First-principles data

At the r2SCAN+rVV10 level, WSb₄ (space group C2/c) (remark: doubtful: it includes the strain energy of another functional's geometry) shows a ΔHf of 0.32 eV per atom.
According to RPA@PBEsol, Pd₇Sn (space group Fm3̄m) (remark: doubtful: it includes the strain energy of another functional's geometry) has a ΔHf of -0.31 eV per atom.
According to DFT-HSE06, Hg₂ZnTe₃ (space group I4/mmm) has a ΔHf of -0.12 eV per atom.
At the DFT (LDA) level, Hf₂NiSi₂ (space group C2/m) (remark: doubtful: it includes the strain energy of another functional's geometry) shows a ΔHf of -0.94 eV per atom.
According to r2SCAN+D3(BJ), YHBrI (space group P-3m1) has a ΔHf of -1.75 eV per atom.
At the DFT-r2SCAN level, TiGaCl₆ (space group R3̄) shows a ΔHf of -1.48 eV per atom.
At the DFT-PBEsol level, Ti₃TaCo₄ (space group R3̄m) shows a ΔHf of -0.34 eV per atom.
According to MACE-MPA-0 (machine-learned potential), Mo₄Co₃Pt₃ (space group P3m1) has a ΔHf of 0.06 eV per atom.
At the optB88-vdW level, TiBi (space group P6₃/mmc) (starting from the NiAs-type structure) (remark: doubtful: it includes the strain energy of another functional's geometry) shows a ΔHf of -0.12 eV per atom.
According to DFT-r2SCAN, CsInCl₃ (space group R3̄) has a ΔHf of -1.71 eV per atom.
According to DFT-PBEsol, NaKMg₂BiSb (space group Aem2) has a ΔHf of -0.49 eV per atom.
According to DFT-PBEsol, Mg₃PdGa₃Sn₂ (space group P6̄2m) has a ΔHf of -0.28 eV per atom.
At the PET-OMat-S (machine-learned potential) level, WCo₇ (space group I4/mmm) shows a ΔHf of 0.02 eV per atom.
At the DFT-PBEsol level, Cs₂TlAlCl₆ (space group Fm3̄m) shows a ΔHf of -1.70 eV per atom.
According to DFT-HSE06, SnGeSc4Te8 (space group R3m) has a ΔHf of -0.99 eV per atom.
According to PET-MAD-S 1.6 (machine-learned potential), ZnCdHg₄S₂Se₄ (space group Cm) has a ΔHf of -0.45 eV per atom.